{"compound": "Cu3Au", "space_group": "Pmmn", "method": "DFT (r2SCAN)", "real part of the dielectric function at 633 nm": -12, "ε″(633 nm)": 14}
{"compound": "La4Bi3N2", "space_group": "C2/m", "method": "r2SCAN+rVV10", "real part of the dielectric function at 633 nm": 9.7, "ε″(633 nm)": 7.1}